DFT results

We ran r²SCAN on the 99Ru Mössbauer spectrum of AgZnRuF6 (space group P-31c) and found that its Ru Mössbauer isomer shift with respect to ruthenium metal is -0.77 mm/s, its nuclear quadrupole coupling constant of ruthenium is 1.39 mm/s, its principal EFG component V_zz at the Ru site is 18.0 ×10²¹ V/m² and its asymmetry parameter of the electric field gradient at Ru is 0.00.

We ran r2SCAN+rVV10 on KPaPuS₄ (space group Imma, no. 74) and found that its energy above the ground-state hull is 106 meV atom⁻¹, its cohesive energy E_c is 5.27 eV/atom, its mass per unit volume is 5.00 g/cm³ and its formation energy with SOC is -1.855 eV/atom.

We ran HSE06 on HBr phase III and found that its calculated minimum vertical gap between the valence and conduction bands is 5.93 eV and its calculated band gap including spin-orbit coupling is 5.86 eV.

When MoMnIr₂ (space group P4/mmm, no. 123) is calculated with r²SCAN, the Mo 4d PDOS per atom integrated over occupied states is 5.2, the Mo 4d-band center vs. E_F (occupied states) is -3.32 eV, the Mn 3d PDOS per atom integrated over occupied states is 5.7, the Mn 3d-band center vs. E_F (occupied states) is -2.71 eV, the Ir 5d PDOS per atom integrated over occupied states is 7.9 and the Ir 5d-band center vs. E_F (occupied states) is -3.65 eV.

We ran r2SCAN+U on CaCo2(P2O7)2 (space group P1) and found that its splitting between the top valence band and the next same-spin band is 0.00 eV.

When ordered Hf₁.₅Ti₀.₅Rh (space group P4mm, no. 99) is calculated with r²SCAN, the average partial charge on hafnium by Bader partitioning is 0.83 e, the average partial charge on titanium by Bader partitioning is 0.99 e and the average partial charge on rhodium by Bader partitioning is -1.61 e.

When ScZr₄ (space group Imma, no. 74) is calculated with r²SCAN, the unscreened Drude plasma frequency ħω_p is 2.83 eV, the lowest principal unscreened plasma frequency is 1.91 eV, the lowest bulk plasmon energy is 8.47 eV, the solar absorptance at zero transmittance is 40 %, the VLT (10 nm film) is 20 % and the energy width ΔE of the hyperbolic window is 0.00 eV.

When ZrNb₄S₈ (space group P6₃/mmc, no. 194) is calculated with r²SCAN, the reflectivity at 450 nm is 35 %, the reflectivity at 550 nm is 40 %, the reflectivity at 633 nm is 37 % and the reflectivity at 650 nm is 37 %.

We ran r²SCAN on V₂Ru₃ (space group I4/mmm, no. 139) and found that its reflectivity at 450 nm is 66 %, its reflectivity at 550 nm is 67 %, its reflectivity at 633 nm is 66 % and its reflectivity at 650 nm is 65 %.

We ran r²SCAN on Sc6MgAl2 (space group P42/mnm) and found that its plasma frequency ω_p is 1.93 eV, its Fermi velocity v_F (rms) is 2.02 ×10⁵ m/s, its ρ_0λ product is 29.3 ×10⁻¹⁶ Ω m², its minimum unscreened plasma frequency is 1.77 eV, its ω_p,max is 2.00 eV and its product of bulk resistivity and mean free path (ρ_0λ) along the optimal axis is 27.9 ×10⁻¹⁶ Ω m².

When Sc₁₄HfAl (space group Amm2, no. 38) is calculated with r²SCAN, the d_NN(Sc–Al) is 2.93 angstrom, the distance between nearest scandium atoms is 3.11 angstrom and the d_NN(Sc–Hf) is 3.13 angstrom.

When ZrPdAuGa (space group F-43m) is calculated with r²SCAN (remark: elastically unstable), the elastic stiffness constant C11 is 150 GPa, the elastic stiffness constant C12 is 154 GPa and the elastic stiffness constant C44 is 26.5 GPa.